Within r²SCAN with HSE06 band edges, Al-site Ti (TiAl) in B3 aluminum monophosphide (remark: less sure for a partly filled d or f shell; this method missed its lab check) is found to have a transition level above valence band (+1/0) of 1.32 eV and a transition level below conduction band (+1/0) of 0.96 eV.